First-principles data

With PBE, we obtain for body-centered cubic gold (remark: doubtful) a N(E) within ~0.2 eV of E_F of 0.284 states/eV per atom.

With r²SCAN+rVV10, we obtain for Ti3MoSi3Ge [Pm, No. 6] (under uniaxial strain of -3% in the [100] direction) a N(E) within ~0.2 eV of E_F of 0.524 states/eV per atom.